Simulation summary

| Compound | Space group | Theory | Remark | Volume [Å³ per atom] |
|---|---|---|---|---|
| Al$_{2}$In$_{3}$AsSb$_{4}$ | R3m | HSE06 | - | 31.3 |
| GaB3N3As | P3m1 | SCAN | doubtful: the cell isn't fully relaxed | 9.2 |